Simulation summary

## Sr2NiAgSi6 in Amm2
PBEsol results
vL (polycrystal): 5.715 km s⁻¹
vt (polycrystal): 3.231 km s⁻¹
ΘD (elastic): 408.4 K

## CaMg3Se4 in Pm-3m
PBEsol results
vL (polycrystal): 5.274 km s⁻¹
vt (polycrystal): 3.123 km s⁻¹
ΘD (elastic): 369.4 K

## HgTe in F-43m
PBEsol results
vL (polycrystal): 2.785 km s⁻¹
vt (polycrystal): 1.327 km s⁻¹
ΘD (elastic): 136.1 K
experiment: longitudinal speed of sound 2.76 km/s (298 K), Debye temperature 142 K (sphalerite, 0 K)

## LaZn2Ge2 in C2/m
PBEsol results
vL (polycrystal): 4.074 km s⁻¹
vt (polycrystal): 1.964 km s⁻¹
ΘD (elastic): 245.1 K

## cubic NiP2 in Pa-3
r2SCAN results
vL (polycrystal): 7.905 km s⁻¹
vt (polycrystal): 4.842 km s⁻¹
ΘD (elastic): 670.3 K

## ordered In0.5Ga0.5SbO4 in P-1
PBEsol results
vL (polycrystal): 6.713 km s⁻¹
vt (polycrystal): 3.640 km s⁻¹
ΘD (elastic): 533.9 K

## In4Bi3SbS12 in Pm
PBEsol results
vL (polycrystal): 3.313 km s⁻¹
vt (polycrystal): 1.742 km s⁻¹
ΘD (elastic): 202.4 K

## CuGaSn in Fmmm
PBEsol results
vL (polycrystal): 3.601 km s⁻¹
vt (polycrystal): 1.433 km s⁻¹
ΘD (elastic): 185.6 K

## TiMnRhSn in F-43m
PBEsol results
vL (polycrystal): 5.977 km s⁻¹
vt (polycrystal): 3.220 km s⁻¹
ΘD (elastic): 439.4 K

## Cu2GaBS4 in I-4
PBEsol results
vL (polycrystal): 6.215 km s⁻¹
vt (polycrystal): 3.328 km s⁻¹
ΘD (elastic): 439.6 K

## In3Ga3Sb2AsP3 in Cm
PBEsol results
vL (polycrystal): 4.433 km s⁻¹
vt (polycrystal): 2.469 km s⁻¹
ΘD (elastic): 277.3 K

## In3Ga3Sb2As2P2 in Cm
PET-MAD-S 1.6 (machine-learned potential) results
vL (polycrystal): 4.315 km s⁻¹
vt (polycrystal): 2.428 km s⁻¹
ΘD (elastic): 269.7 K

## La4O4BrClI2 in I4mm
HISS+SOC results
vL (polycrystal): 2.955 km s⁻¹
vt (polycrystal): 1.853 km s⁻¹
ΘD (elastic): 209.4 K

## LiCuGa2SeS3 in P1
HSEsol results
vL (polycrystal): 5.048 km s⁻¹
vt (polycrystal): 2.699 km s⁻¹
ΘD (elastic): 333.3 K

## Ru4NiRh3P4 in P-43m
SevenNet-0 (machine-learned potential) results
vL (polycrystal): 6.014 km s⁻¹
vt (polycrystal): 2.515 km s⁻¹
ΘD (elastic): 349.9 K

## Ni5Sn in Cmmm
PBEsol results
vL (polycrystal): 5.556 km s⁻¹
vt (polycrystal): 2.756 km s⁻¹
ΘD (elastic): 405.4 K

## KTlLi3I5 in Cm
PBEsol results
vL (polycrystal): 2.328 km s⁻¹
vt (polycrystal): 1.243 km s⁻¹
ΘD (elastic): 129.0 K

## L21 HfNi2Ga
PET-OMAD-S (machine-learned potential) results
vL (polycrystal): 4.326 km s⁻¹
vt (polycrystal): 1.791 km s⁻¹
ΘD (elastic): 253.1 K

## W6PbGe2P3 in Cmm2
PBEsol results
vL (polycrystal): 4.974 km s⁻¹
vt (polycrystal): 3.014 km s⁻¹
ΘD (elastic): 397.9 K

## Zr8Pt2CuNi in I4/mmm
PBEsol results
vL (polycrystal): 4.697 km s⁻¹
vt (polycrystal): 2.304 km s⁻¹
ΘD (elastic): 288.9 K

## antiperovskite Sr3NSb in Pm-3m
PET-OMAD-S (machine-learned potential) results
vL (polycrystal): 4.716 km s⁻¹
vt (polycrystal): 2.996 km s⁻¹
ΘD (elastic): 326.9 K

## W3Cu in Pm-3n
PET-OMAD-S (machine-learned potential) results
vL (polycrystal): 4.694 km s⁻¹
vt (polycrystal): 2.323 km s⁻¹
ΘD (elastic): 317.1 K

## Cd2Mg4S5O in Cm
PBEsol results
vL (polycrystal): 5.148 km s⁻¹
vt (polycrystal): 2.380 km s⁻¹
ΘD (elastic): 288.6 K

## ordered Mo0.5W1.5Ta in Amm2
PBEsol results
vL (polycrystal): 5.043 km s⁻¹
vt (polycrystal): 2.643 km s⁻¹
ΘD (elastic): 348.2 K

## ordered In0.25Ga0.75P0.25Sb0.25As0.5 in Pmm2
PBEsol results
vL (polycrystal): 4.617 km s⁻¹
vt (polycrystal): 2.637 km s⁻¹
ΘD (elastic): 299.7 K

## Mg2S3O in P21
PBEsol results
vL (polycrystal): 6.437 km s⁻¹
vt (polycrystal): 3.411 km s⁻¹
ΘD (elastic): 449.3 K

## Ba3AlO in Pm-3m
SevenNet-0 (machine-learned potential) results
vL (polycrystal): 3.537 km s⁻¹
vt (polycrystal): 1.789 km s⁻¹
ΘD (elastic): 184.0 K

## LaIrCu in Imma
PBEsol results
vL (polycrystal): 4.010 km s⁻¹
vt (polycrystal): 1.888 km s⁻¹
ΘD (elastic): 242.3 K

## NbNi5 in F-43m
PET-OMat-S (machine-learned potential) results
vL (polycrystal): 6.118 km s⁻¹
vt (polycrystal): 3.307 km s⁻¹
ΘD (elastic): 480.9 K

## ScNiSn in F-43m
MACE-MPA-0 (machine-learned potential) results
vL (polycrystal): 4.519 km s⁻¹
vt (polycrystal): 2.303 km s⁻¹
ΘD (elastic): 284.5 K

## MgScCu2Ag2 in Imm2
PBEsol results
vL (polycrystal): 4.865 km s⁻¹
vt (polycrystal): 2.552 km s⁻¹
ΘD (elastic): 334.8 K

## Sr2AgAuCu2Si4 in C222
PBEsol results
vL (polycrystal): 4.977 km s⁻¹
vt (polycrystal): 2.813 km s⁻¹
ΘD (elastic): 354.3 K